DFT results

Task: estimate the Boltzmann equation in PET-MAD, on a structure that the potential relaxed and DFT didn't result for LaNb$_{3}$O$_{6}$ in P6$_{3}$22 (temperature: 300).
Answer: mean lattice thermal conductivity at 300 K by the Boltzmann equation in a learned potential 14.55 W/(m K), lattice thermal conductivity in its best direction at 300 K by the Boltzmann equation in a learned potential 18.67 W/(m K), lattice thermal conductivity in its worst direction at 300 K by the Boltzmann equation in a learned potential 6.30 W/(m K), ratio of the best direction's lattice thermal conductivity to the worst's at 300 K by the Boltzmann equation in a learned potential 2.96, mean lattice thermal conductivity with one isotope of each element at 300 K by the Boltzmann equation in a learned potential 14.65 W/(m K) and mean width of the phonons, as a share of their frequency, at 300 K by the Boltzmann equation in a learned potential 0.70 %

Task: estimate the DFT-HSE06 result for Li$_{2}$BeGeS$_{4}$ in I-4.
Answer: computed least direct gap 4.21 eV and computed band gap with spin-orbit coupling 3.88 eV

Q: What does AMSET without the carriers' screening of phonons (r²SCAN's bands fitted to HSE06's, with spin-orbit coupling) give for In$_{4}$Te$_{2}$S in Pnnm (temperature: 600, bands: hse06, carriers: holes, doping: 19)?
A: The Seebeck coefficient with 10¹⁹ holes per cm³ at 600 K by AMSET is 308 μV/K, the peak power factor with holes at 600 K by AMSET is 3.6 μW/(cm K²), the peak power factor with holes at 600 K by AMSET along the best axis is 4.4 μW/(cm K²), the ratio of the best axis's peak power factor with holes at 600 K by AMSET to the worst axis's at that doping is 1.4 and the peak figure of merit with holes at 600 K for an assumed lattice is 0.20.

Q: What does DFT-r2SCAN give for Sr$_{2}$CdH$_{4}$F$_{2}$ in I4/mmm?
A: The density is 4.53 g/cm³, the energy above competing phases is 86 meV/atom and the cohesive energy is 3.30 eV/atom.

Q: What does TASK give for Ge$_{2}$SeCl$_{2}$ in R3m?
A: The computed excess of the least direct gap over the band gap in TASK is 0.00 eV.

Q: What does r²SCAN+rVV10 give for Te8S in C2?
A: The energy of formation is 0.0 eV per atom.

Q: What does DFT-r2SCAN give for Na3Li2SbO5 in C2/m?
A: The electrons' distance to the next band at their edge is 2.49 eV, the holes' least distance to the next band, among the states near their edge is 0.00 eV, the hole mass in the lightest direction is 2.24 mₑ, the hole mass in the heaviest direction is 28.24 mₑ, the distance from the holes' edge to the other spin's is 0.00 eV and the holes' distance to the next band at their edge is 0.17 eV.

Task: estimate the r²SCAN+rVV10 result for the (010) surface plane of ZnIn$_{2}$As$_{2}$I$_{2}$ in Pmn2$_{1}$.
Answer: ionization potential 6.4 eV

Task: estimate the Boltzmann equation in r²SCAN+rVV10 result for RhSiSe in Pbca.
Answer: share of the lattice thermal conductivity that is tunnelling between modes at 300 K by the Boltzmann equation in r2SCAN 1.08 %, ratio of the best direction's lattice thermal conductivity to the worst's at 300 K by the Boltzmann equation in r2SCAN 1.62, lattice thermal conductivity in its worst direction at 300 K by the Boltzmann equation in r2SCAN 14.62 W/(m K), mean width of the phonons, as a share of their frequency, at 300 K by the Boltzmann equation in r2SCAN 0.35 %, mean lattice thermal conductivity at 300 K by the Boltzmann equation in r2SCAN 18.89 W/(m K) and mean lattice thermal conductivity in r2SCAN with dispersion forces at 300 K in grains of 20 nm 4.31 W/(m K)

Q: What does DFT-r2SCAN give for PaB12 in Fm-3m?
A: The energy of formation is -0.3 eV per atom.

Task: estimate the DFT-r2SCAN result for NaYSi$_{2}$O in R-3m.
Answer: shear modulus 22.8 GPa and Young's modulus 56.8 GPa

Q: What does r²SCAN+rVV10 give for KBa$_{3}$Hf$_{2}$Nb$_{2}$O$_{12}$ in P-4m2?
A: The plasma frequency along a is 2.54 eV, the plasma frequency along b is 2.54 eV, the plasma frequency along c is 2.50 eV and the highest plasma frequency of any direction is 2.54 eV.

Task: estimate the the Boltzmann equation for a metal (r²SCAN, scaled by Ziman's formula, with PBEsol's spin-orbit correction) result for hafnium indium carbide (Hf$_{2}$InC) in R-3m (spin-orbit: if heavy).
Answer: phonon-limited resistivity at 77 K by Ziman's formula in r2SCAN, with any correction for spin-orbit coupling 2.01 μΩ cm

Q: What does DFT-r2SCAN give for manganese silicon nitride (MnSiN$_{2}$) in Pna2$_{1}$?
A: The lowest optical vibration at Γ is 141 cm⁻¹.

Q: What does DFT-r2SCAN give for Nb$_{9}$PS$_{8}$ in P-6m2?
A: The shear modulus is 109 GPa and the Young's modulus is 275 GPa.

Task: estimate the DFT-r2SCAN result for Sc$_{3}$C$_{4}$ in P4/mcc.
Answer: shear modulus 94 GPa and Young's modulus 231 GPa

Q: What does Boltzmann equation in r²SCAN+U+rVV10 give for NiS2O6F2 in P-3 (remark: without scattering by spins)?
A: The lattice thermal conductivity in its worst direction at 300 K by the Boltzmann equation in r2SCAN+U is 0.92 W/(m K), the ratio of the best direction's lattice thermal conductivity to the worst's at 300 K by the Boltzmann equation in r2SCAN+U is 3.86 and the mean lattice thermal conductivity in r2SCAN+U with dispersion forces at 300 K is 2.7 W/(m K).

Q: What does r²SCAN+U give for CrWO4 in Cmmm (temperature: 300) (remark: without scattering by spins)?
A: The lattice thermal conductivity in its best direction at 300 K by the Boltzmann equation in r2SCAN+U is 63.39 W/(m K), the mean lattice thermal conductivity with one isotope of each element at 300 K by the Boltzmann equation in r2SCAN+U is 41.13 W/(m K), the lattice thermal conductivity along a at 300 K by the Boltzmann equation in r2SCAN+U is 30.06 W/(m K), the lattice thermal conductivity along b at 300 K by the Boltzmann equation in r2SCAN+U is 28.19 W/(m K) and the lattice thermal conductivity along c at 300 K by the Boltzmann equation in r2SCAN+U is 63.39 W/(m K).

Q: What does DFT-r2SCAN give for ZrRhSn in Cm?
A: The volume is 20 Å³ per atom.

Q: What does r²SCAN+rVV10 give for HgSeS in P213?
A: The computed band gap is 0.0 eV.

Q: What does DFT-r2SCAN give for the (105) surface plane of Sr$_{6}$CaBi$_{2}$F$_{10}$ in I4/mmm?
A: The surface energy is 0.5 J/m².

Task: estimate the r²SCAN+rVV10 result for CsScSe$_{2}$ in R-3m.
Answer: volume 29 Å³ per atom

Q: What does r²SCAN+U give for FeVO3 in Pna21?
A: The largest atomic moment is 3.40 μB, the magnetisation is 0.00 T and the lead of parallel spins over the best other order is -10 meV per magnetic atom.
In experiments on FeVO3 (phase not stated), the saturation moment per atom is 0.03 μB (4.2 K, at 11 kG, weak net moment, vibrating coil magnetometer).

Q: What does DFT-r2SCAN give for scandium(III) molybdate (Sc$_{2}$Mo$_{3}$O$_{12}$) in R-3c?
A: The density is 2.91 g/cm³, the energy above competing phases is -67 meV/atom and the cohesive energy is 6.14 eV/atom.

Q: What does r²SCAN+rVV10 give for the (100) surface plane of In$_{4}$GaN$_{5}$ in Pna2$_{1}$?
A: The surface energy is 1.7 J/m².

Q: What does DFT-r2SCAN give for Sc$_{3}$As$_{2}$Te in P6$_{3}$/mmc?
A: The density is 5.18 g/cm³, the energy above competing phases is -7 meV/atom, the cohesive energy is 4.92 eV/atom and the states at Fermi level is 0.30 per eV per atom.

Q: What does r²SCAN+rVV10 with independent particles and HSE06's gap, where absorption reaches 1 per μm give for InAlTe$_{2}$IBr in P3m1 (remark: by direct transitions alone, 0.43 eV above the indirect gap)?
A: The photon energy at which absorption reaches 1 per μm is 2.50 eV.

Q: What does DFT-r2SCAN give for HfSn2O4 in P42/mbc?
A: The energy of formation is -2.4 eV per atom.

Task: estimate the AMSET without the carriers' screening of phonons (r²SCAN's bands fitted to HSE06's, with spin-orbit coupling) result for dibismuth tetroxide (BiO$_{2}$) in C2/c.
Answer: share of polar phonons in the pure crystal's scattering of electrons at 900 K 91 %, ratio of the best axis's peak power factor with electrons at 900 K by AMSET to the worst axis's at that doping 1.9, peak power factor with electrons at 900 K by AMSET along the best axis 5.2 μW/(cm K²), conductivity with 10¹⁹ electrons per cm³ at 900 K by AMSET 5 S/cm and mobility with 10¹⁹ electrons per cm³ at 900 K by AMSET 3 cm²/(V s)

Task: estimate the DFT-r2SCAN result for chalcopyrite BeSiAs2 in I-42d.
Answer: density 4.10 g/cm³, energy above competing phases -118 meV/atom and cohesive energy 3.85 eV/atom

Task: estimate the DFT-r2SCAN result for SrB2O4 in Aea2.
Answer: net moment 0.0 μB per atom

Q: What does DFT-r2SCAN give for Fe2OsTe6 in P-31m?
A: The energy of formation is 0.0 eV per atom.